DFT results

Within HSE06 with spin–orbit coupling, holes in LiCa2SiN3 in P21/c is found to have a highest power factor over relaxation time (300 K) of 16 ×10¹⁰ W/(m K² s), a highest power factor over relaxation time (600 K) of 17 ×10¹⁰ W/(m K² s) and a highest power factor over relaxation time (900 K) of 17 ×10¹⁰ W/(m K² s).